Compound & Symmetry & Case & Functional & Migration barrier E$_{m}$ [eV] \\
\hline
Ni & Fm-3m & Mg migration by the vacancy mechanism, path: the lowest for long-range travel, on Ni's site, paired with a vacancy of Ni & DFT-PBEsol & 1.29 \\